Ge₀.₉₆₈₇₅Si₀.₀₃₁₂₅/Sn₀.₀₃₁₂₅Si₀.₉₆₈₇₅ heterostructure, coherently strained to (001)-oriented Si₀.₂₅Ge₀.₇₅ / HSE06 with spin–orbit coupling / conduction band offset (Sn0.03125Si0.96875 relative to Ge0.96875Si0.03125): -0.664 eV / valence band offset (Ge0.96875Si0.03125 relative to Sn0.03125Si0.96875): 0.584 eV / theoretical E_g(Ge0.96875Si0.03125): 0.739 eV / theoretical E_g(Sn0.03125Si0.96875): 0.659 eV